Crystal & Symmetry & Method & Remark & Energy relative to the composition-weighted average of Ba₂ZrTiO₆ and Sr₂ZrTiO₆ in their P4/mmm forms [meV per atom] \\
\hline
BaSrZrTiO6 & Pmmm & PBE & doubtful: the cell and its end members may not have kept one structure & 1.996 \\